Calculated properties

isolated B⁰–Ga⁰ atom pair, lowest-energy electronic state found by scalar-relativistic r2SCAN => energy difference ΔE between the second-lowest and lowest electronic configurations found at a separation of 1.1 Å 0.15 eV, energy difference ΔE between the second-lowest and lowest electronic configurations found at a separation of 1.2 Å 0.22 eV, energy difference ΔE between the second-lowest and lowest electronic configurations found at a separation of 1.3 Å 0.62 eV, energy difference ΔE between the second-lowest and lowest electronic configurations found at a separation of 1.4 Å 0.79 eV, energy difference ΔE between the second-lowest and lowest electronic configurations found at a separation of 1.5 Å 0.73 eV, energy difference ΔE between the second-lowest and lowest electronic configurations found at a separation of 1.6 Å 0.75 eV
isolated Sc⁰–Ti⁰ atom pair, lowest-energy electronic state found by scalar-relativistic r2SCAN => energy difference ΔE between the second-lowest and lowest electronic configurations found at a separation of 0.3 Å 0.37 eV, energy difference ΔE between the second-lowest and lowest electronic configurations found at a separation of 0.7 Å 0.76 eV, energy difference ΔE between the second-lowest and lowest electronic configurations found at a separation of 0.8 Å 0.25 eV, energy difference ΔE between the second-lowest and lowest electronic configurations found at a separation of 0.9 Å 0.66 eV, energy difference ΔE between the second-lowest and lowest electronic configurations found at a separation of 1 Å 0.24 eV, energy difference ΔE between the second-lowest and lowest electronic configurations found at a separation of 1.1 Å 0.38 eV
isolated Ne⁰–Zn⁰ atom pair, lowest-energy electronic state found by scalar-relativistic r2SCAN => energy difference ΔE between the second-lowest and lowest electronic configurations found at a separation of 0.5 Å 0.78 eV, energy difference ΔE between the second-lowest and lowest electronic configurations found at a separation of 0.6 Å 0.26 eV, energy difference ΔE between the second-lowest and lowest electronic configurations found at a separation of 0.7 Å 0.53 eV, energy difference ΔE between the second-lowest and lowest electronic configurations found at a separation of 0.8 Å 0.42 eV, energy difference ΔE between the second-lowest and lowest electronic configurations found at a separation of 0.9 Å 0.52 eV
isolated Ni⁰–Cu⁰ atom pair, lowest-energy electronic state found by scalar-relativistic r2SCAN => energy difference ΔE between the second-lowest and lowest electronic configurations found at a separation of 0.3 Å 0.58 eV, energy difference ΔE between the second-lowest and lowest electronic configurations found at a separation of 0.7 Å 0.97 eV, energy difference ΔE between the second-lowest and lowest electronic configurations found at a separation of 0.9 Å 0.01 eV, energy difference ΔE between the second-lowest and lowest electronic configurations found at a separation of 1 Å 0.01 eV, energy difference ΔE between the second-lowest and lowest electronic configurations found at a separation of 1.1 Å 0.35 eV, energy difference ΔE between the second-lowest and lowest electronic configurations found at a separation of 1.2 Å 0.97 eV
isolated Ga⁰–Ir⁰ atom pair, lowest-energy electronic state found by scalar-relativistic r2SCAN => energy difference ΔE between the second-lowest and lowest electronic configurations found at a separation of 1.5 Å 0.30 eV, energy difference ΔE between the second-lowest and lowest electronic configurations found at a separation of 1.6 Å 0.16 eV, energy difference ΔE between the second-lowest and lowest electronic configurations found at a separation of 1.8 Å 0.80 eV, energy difference ΔE between the second-lowest and lowest electronic configurations found at a separation of 2.2 Å 0.63 eV
isolated Cr⁰–Kr⁰ atom pair, lowest-energy electronic state found by scalar-relativistic r2SCAN => energy difference ΔE between the second-lowest and lowest electronic configurations found at a separation of 1.6 Å 0.68 eV, energy difference ΔE between the second-lowest and lowest electronic configurations found at a separation of 1.8 Å 0.01 eV, energy difference ΔE between the second-lowest and lowest electronic configurations found at a separation of 2 Å 0.41 eV, energy difference ΔE between the second-lowest and lowest electronic configurations found at a separation of 2.2 Å 0.69 eV, energy difference ΔE between the second-lowest and lowest electronic configurations found at a separation of 2.4 Å 0.90 eV
isolated Mo⁰–Au⁰ atom pair, lowest-energy electronic state found by scalar-relativistic r2SCAN => energy difference ΔE between the second-lowest and lowest electronic configurations found at a separation of 1.4 Å 0.02 eV, energy difference ΔE between the second-lowest and lowest electronic configurations found at a separation of 1.5 Å 0.14 eV, energy difference ΔE between the second-lowest and lowest electronic configurations found at a separation of 1.6 Å 0.65 eV
isolated Be⁰–Ni⁰ atom pair, lowest-energy electronic state found by scalar-relativistic r2SCAN => energy difference ΔE between the second-lowest and lowest electronic configurations found at a separation of 0.35 Å 0.03 eV, energy difference ΔE between the second-lowest and lowest electronic configurations found at a separation of 0.4 Å 0.05 eV, energy difference ΔE between the second-lowest and lowest electronic configurations found at a separation of 0.45 Å 0.06 eV, energy difference ΔE between the second-lowest and lowest electronic configurations found at a separation of 0.5 Å 0.08 eV, energy difference ΔE between the second-lowest and lowest electronic configurations found at a separation of 0.6 Å 0.08 eV, energy difference ΔE between the second-lowest and lowest electronic configurations found at a separation of 0.7 Å 0.27 eV
an isolated pair of neutral Fe atoms, lowest electronic state found by scalar-relativistic r2SCAN => energy difference ΔE between the second-lowest and lowest electronic configurations found at a separation of 0.8 Å 0.25 eV, energy difference ΔE between the second-lowest and lowest electronic configurations found at a separation of 0.9 Å 0.05 eV, energy difference ΔE between the second-lowest and lowest electronic configurations found at a separation of 1 Å 0.07 eV, energy difference ΔE between the second-lowest and lowest electronic configurations found at a separation of 1.1 Å 0.31 eV, energy difference ΔE between the second-lowest and lowest electronic configurations found at a separation of 1.2 Å 0.08 eV, energy difference ΔE between the second-lowest and lowest electronic configurations found at a separation of 1.3 Å 0.06 eV
isolated Kr⁰–Sr⁰ atom pair, lowest-energy electronic state found by scalar-relativistic r2SCAN => energy difference ΔE between the second-lowest and lowest electronic configurations found at a separation of 1.2 Å 0.29 eV, energy difference ΔE between the second-lowest and lowest electronic configurations found at a separation of 1.3 Å 0.16 eV, energy difference ΔE between the second-lowest and lowest electronic configurations found at a separation of 1.4 Å 0.42 eV, energy difference ΔE between the second-lowest and lowest electronic configurations found at a separation of 1.5 Å 0.80 eV
isolated Ne⁰–Tc⁰ atom pair, lowest-energy electronic state found by scalar-relativistic r2SCAN => energy difference ΔE between the second-lowest and lowest electronic configurations found at a separation of 1.5 Å 0.45 eV, energy difference ΔE between the second-lowest and lowest electronic configurations found at a separation of 1.6 Å 0.18 eV, energy difference ΔE between the second-lowest and lowest electronic configurations found at a separation of 1.8 Å 0.20 eV, energy difference ΔE between the second-lowest and lowest electronic configurations found at a separation of 2 Å 0.19 eV, energy difference ΔE between the second-lowest and lowest electronic configurations found at a separation of 2.2 Å 0.18 eV, energy difference ΔE between the second-lowest and lowest electronic configurations found at a separation of 2.4 Å 0.17 eV
isolated Rh⁰–Xe⁰ atom pair, lowest-energy electronic state found by scalar-relativistic r2SCAN => energy difference ΔE between the second-lowest and lowest electronic configurations found at a separation of 1.3 Å 0.09 eV, energy difference ΔE between the second-lowest and lowest electronic configurations found at a separation of 1.4 Å 0.89 eV, energy difference ΔE between the second-lowest and lowest electronic configurations found at a separation of 1.6 Å 0.72 eV, energy difference ΔE between the second-lowest and lowest electronic configurations found at a separation of 2 Å 0.34 eV, energy difference ΔE between the second-lowest and lowest electronic configurations found at a separation of 2.2 Å 0.41 eV, energy difference ΔE between the second-lowest and lowest electronic configurations found at a separation of 2.4 Å 0.35 eV
isolated Ca⁰–Sr⁰ atom pair, lowest-energy electronic state found by scalar-relativistic r2SCAN => energy difference ΔE between the second-lowest and lowest electronic configurations found at a separation of 0.25 Å 0.03 eV, energy difference ΔE between the second-lowest and lowest electronic configurations found at a separation of 0.3 Å 0.10 eV, energy difference ΔE between the second-lowest and lowest electronic configurations found at a separation of 0.35 Å 0.14 eV, energy difference ΔE between the second-lowest and lowest electronic configurations found at a separation of 0.6 Å 0.17 eV, energy difference ΔE between the second-lowest and lowest electronic configurations found at a separation of 0.7 Å 0.28 eV, energy difference ΔE between the second-lowest and lowest electronic configurations found at a separation of 0.8 Å 0.74 eV
isolated B⁰–Hf⁰ atom pair, lowest-energy electronic state found by scalar-relativistic r2SCAN => energy difference ΔE between the second-lowest and lowest electronic configurations found at a separation of 0.8 Å 0.22 eV, energy difference ΔE between the second-lowest and lowest electronic configurations found at a separation of 0.9 Å 0.09 eV, energy difference ΔE between the second-lowest and lowest electronic configurations found at a separation of 1 Å 0.32 eV, energy difference ΔE between the second-lowest and lowest electronic configurations found at a separation of 1.1 Å 0.54 eV, energy difference ΔE between the second-lowest and lowest electronic configurations found at a separation of 1.2 Å 0.92 eV, energy difference ΔE between the second-lowest and lowest electronic configurations found at a separation of 1.5 Å 0.65 eV
isolated Be⁰–K⁰ atom pair, lowest-energy electronic state found by scalar-relativistic r2SCAN => energy difference ΔE between the second-lowest and lowest electronic configurations found at a separation of 0.8 Å 0.26 eV, energy difference ΔE between the second-lowest and lowest electronic configurations found at a separation of 0.9 Å 0.31 eV, energy difference ΔE between the second-lowest and lowest electronic configurations found at a separation of 1 Å 0.14 eV, energy difference ΔE between the second-lowest and lowest electronic configurations found at a separation of 1.1 Å 0.05 eV, energy difference ΔE between the second-lowest and lowest electronic configurations found at a separation of 1.2 Å 0.21 eV, energy difference ΔE between the second-lowest and lowest electronic configurations found at a separation of 1.3 Å 0.30 eV
isolated Ru⁰–Te⁰ atom pair, lowest-energy electronic state found by scalar-relativistic r2SCAN => energy difference ΔE between the second-lowest and lowest electronic configurations found at a separation of 1.1 Å 0.11 eV, energy difference ΔE between the second-lowest and lowest electronic configurations found at a separation of 1.2 Å 0.88 eV, energy difference ΔE between the second-lowest and lowest electronic configurations found at a separation of 1.3 Å 0.17 eV, energy difference ΔE between the second-lowest and lowest electronic configurations found at a separation of 1.5 Å 0.51 eV, energy difference ΔE between the second-lowest and lowest electronic configurations found at a separation of 1.6 Å 0.42 eV, energy difference ΔE between the second-lowest and lowest electronic configurations found at a separation of 1.8 Å 0.03 eV